When the transition state for the gas-phase ligand-exchange reaction SiH2ICH2CH3 + Zn(C2H5)2 → SiH2(CH2CH3)2 + Zn(C2H5)I (reaction path with spin multiplicity 1) is calculated with ωB97X-D3(BJ), the distance between the Zn and I atoms of the bond being made is 2.73 Å and the BO_Mayer(Zn–I) of the forming bond is 0.43.